| Formula | Symmetry | Case | Theory | Remark | Result |
|---|---|---|---|---|---|
| o-HfO2 | Pca2_1 | substitutional indium impurity at the hafnium site, net spin 1 μB at charge -2 and 0 μB at charge -3 | HISS | one charge is never the lowest (negative U); the same atoms are lower as another defect; such values missed their lab check | vertical photoionization energy (electron release from charge -3) 2.57 eV; vertical emission energy if radiative (hole capture at charge -3) 4.40 eV |
| monoclinic ZrO2 | - | substitutional lanthanum impurity at the zirconium site, net spin 3 μB at charge +2 and 2 μB at charge +1 | HISS | the same atoms are lower as another defect; the host also self-traps holes; such values missed their lab check | vertical photoionization energy (hole release from charge +2) 2.33 eV |